formula & symmetry & system & functional & intragrain lattice thermal conductivity along a for a grain size of 100 nm [W/mK] & single-grain lattice thermal conductivity κ$_{l}$ (b axis, 100 nm grain) [W/mK] & single-grain lattice thermal conductivity κ$_{l}$ (c axis, 100 nm grain) [W/mK] \\
\hline
Cs5GeAs3 & Pnma & at 300 K & r²SCAN+rVV10 & 0.27 & 0.34 & 0.24 \\